Calculated properties

r2SCAN run on Y2AgO2 (space group Fmmm) finished: density of states within about 0.4 eV of the Fermi energy = 0.182 states/eV per atom
PBEsol run on Ti2CoAl2 (space group P-1) (remark: doubtful: it relaxed to a cell whose proportions differ from the given one's by over 8%) finished: density of states within about 0.4 eV of the Fermi energy = 0.939 states/eV per atom
SCAN run on CuAl (space group Pmmn), on the lattice of AgAl finished: density of states within about 0.4 eV of the Fermi energy = 0.320 states/eV per atom
PBEsol run on CrRu2Sn (space group R-3m) finished: density of states within about 0.4 eV of the Fermi energy = 0.517 states/eV per atom, largest local magnetic moment (spin contribution) = 2.329 μ_B
PBEsol run on YSc2C2 (space group P-3m1) finished: density of states within about 0.4 eV of the Fermi energy = 0.512 states/eV per atom, ω_max(Γ) of the simulation cell = 580.4 cm⁻¹, E_mix (ref. Y3C2 and Sc3C2, both P-3m1) = 37.08 meV atom⁻¹
SOGGA run on Co4Nb3V (space group I4/mmm) finished: density of states within about 0.4 eV of the Fermi energy = 1.135 states/eV per atom, E_mix (ref. CoV and CoNb, both P4/mmm) = 27.80 meV atom⁻¹
optB88-vdW run on Si11C (space group P3m1) finished: density of states within about 0.4 eV of the Fermi energy = 0.070 states/eV per atom
WC run on Ag6TeSe6 (space group R-3m) finished: density of states within about 0.4 eV of the Fermi energy = 0.463 states/eV per atom
AM05 run on WMo2CoRu (space group Fmm2) finished: density of states within about 0.4 eV of the Fermi energy = 1.057 states/eV per atom
LDA run on Bi2Pd (space group C2/m) finished: density of states within about 0.4 eV of the Fermi energy = 0.433 states/eV per atom
LDA run on TaWV2S8 (space group P3m1) finished: density of states within about 0.4 eV of the Fermi energy = 0.571 states/eV per atom, largest local magnetic moment (spin contribution) = 0.000 μ_B
vdW-DF3-opt2 run on Pb2Be4S3Se3 (space group P3m1) finished: density of states within about 0.4 eV of the Fermi energy = 0.236 states/eV per atom
mBEEF run on Zr6CN5 (space group P-3m1) finished: density of states within about 0.4 eV of the Fermi energy = 0.295 states/eV per atom
r2SCAN+D3(BJ) run on HfTa2Pt2S10 (space group C2/m), under biaxial strain of +1.5% in the (100) plane, other dimensions fixed finished: density of states within about 0.4 eV of the Fermi energy = 0.314 states/eV per atom, strain energy per atom = 5.104 meV atom⁻¹, mean in-plane stress σ_∥ (positive = tensile) = 2.570 GPa
r2SCAN+D3(BJ) run on CaMgAu2Al (space group F222) finished: density of states within about 0.4 eV of the Fermi energy = 0.442 states/eV per atom
HISS run on Sn5C (space group P-6m2) finished: density of states within about 0.4 eV of the Fermi energy = 0.194 states/eV per atom
r2SCAN+SOC run on LuPd2Au (space group C2/m) finished: density of states within about 0.4 eV of the Fermi energy = 0.199 states/eV per atom
r2SCAN+rVV10 run on Al2InP3 (space group P6322), -3.6% biaxial strain in the (10-10) plane finished: density of states within about 0.4 eV of the Fermi energy = 0.220 states/eV per atom, strain energy per atom = 27.06 meV atom⁻¹, mean in-plane stress σ_∥ (positive = tensile) = -7.125 GPa
HSE06 run on In7N3As3Sb (space group Imm2), uniaxially strained by -0.8% along [001] finished: density of states within about 0.4 eV of the Fermi energy = 0.086 states/eV per atom, strain energy per atom = 0.290 meV atom⁻¹, longitudinal stress in uniaxial tension (+) or compression (−) = -0.313 GPa
LDA run on NiRh3Al8 (space group Pm-3m) finished: density of states within about 0.4 eV of the Fermi energy = 0.445 states/eV per atom
OFR2 run on Fe2Al3 (space group P-3m1) finished: density of states within about 0.4 eV of the Fermi energy = 0.635 states/eV per atom, largest local magnetic moment (spin contribution) = 1.921 μ_B
PBEsol run on Ba3Zn (space group P4/mmm) finished: density of states within about 0.4 eV of the Fermi energy = 1.224 states/eV per atom, ω_max(Γ) of the simulation cell = 104.2 cm⁻¹
r2SCAN run on CdAg2Zn (space group C2/m) finished: density of states within about 0.4 eV of the Fermi energy = 0.243 states/eV per atom, ω_max(Γ) of the simulation cell = 173.4 cm⁻¹
rSCAN run on Pb3CdSn2Se6 (space group Amm2) finished: density of states within about 0.4 eV of the Fermi energy = 0.036 states/eV per atom
BEEF-vdW run on Ba2SnBi (space group P4/mmm) finished: density of states within about 0.4 eV of the Fermi energy = 0.566 states/eV per atom
rev-vdW-DF2 run on Ta2Ru (space group Fmmm) finished: density of states within about 0.4 eV of the Fermi energy = 0.825 states/eV per atom
HSE06 run on WNi2Pd2 (space group Cm) finished: density of states within about 0.4 eV of the Fermi energy = 0.514 states/eV per atom, shear modulus (VRH average) = 84.81 GPa, Young's modulus (Voigt–Reuss–Hill average) = 227.1 GPa, ω_max(Γ) of the simulation cell = 245.7 cm⁻¹, E_mix (ref. WPd4 and WNi4, both I4/m) = 49.23 meV atom⁻¹, Poisson's ratio (Hill) = 0.339
r2SCAN run on Pt3SiGe (space group Cmcm) finished: density of states within about 0.4 eV of the Fermi energy = 0.351 states/eV per atom, ω_max(Γ) of the simulation cell = 359.0 cm⁻¹, E_mix (ref. Pt3Ge2 and Pt3Si2, both Cmcm) = -15.18 meV atom⁻¹
r2SCAN run on Rh3AgGa2 (space group P4/mmm) finished: density of states within about 0.4 eV of the Fermi energy = 0.443 states/eV per atom, ω_max(Γ) of the simulation cell = 254.8 cm⁻¹
HSE06 run on MnP-type IrSi (space group Pnma) finished: density of states within about 0.4 eV of the Fermi energy = 0.278 states/eV per atom
r2SCAN run on Au3LiZn2 (space group P4/mmm) finished: density of states within about 0.4 eV of the Fermi energy = 0.246 states/eV per atom
r2SCAN run on NbAu5 (space group P2/m) finished: density of states within about 0.4 eV of the Fermi energy = 0.713 states/eV per atom